r²SCAN+rVV10 gives TiGaAsO$_6$ [Pc] a volume of 9.7 Å³/atom.
r²SCAN predicts that Os$_6$B$_5$ [P6$_3$/mmc] (NM calculation) has a volume of 10.7 Å³/atom.
GGA-PBEsol predicts that MnFeAl2 [I4/mmm] has a volume of 12.0 Å³/atom.
r²SCAN gives NbZr$_2$SrN$_5$ [Cmcm] a volume of 13.2 Å³/atom.
r²SCAN+rVV10 gives ReBr$_2$Cl$_2$ [Cmmm] a volume of 25.1 Å³/atom.
r²SCAN+U predicts that MoFe$_2$O$_5$ [P2$_1$/m] has a volume of 14.2 Å³/atom.
GGA-PBEsol gives Zn$_2$MnNb$_3$C [Fd$\bar{3}$m] a volume of 13.8 Å³/atom.
r²SCAN predicts that AgPdFe$_2$ [P4/mmm] has a volume of 14.2 Å³/atom.